Within PBE, a film with its surfaces parallel to the (010) planes of FeCoNi (slab thickness of about 9 Å, surface indexed in the ordered cell) is found to have a magnetic moment of 1.67 Bohr magnetons per atom.

Within PBE, a gold-on-nickel substitution in α-NiS (16.7% Au-doped) is found to have a density of states N(E) averaged over approximately E_F ± 0.4 eV of 0.732 states/eV per atom.

A neutral missing indium atom in trigonal In2AlP3 (P-3m1, no. 164) (supercell size: 24 atoms) was studied in PBE, where its density of states N(E) averaged over approximately E_F ± 0.4 eV equals 0.545 states/eV per atom.

Within PBEsol, a (001)-oriented surface of cubic MoSi (P213, no. 198) (9.8 Å thick film) (remark: doubtful: it includes the strain energy of another functional's geometry) is found to have a surface energy γ of 2.47 J/m2.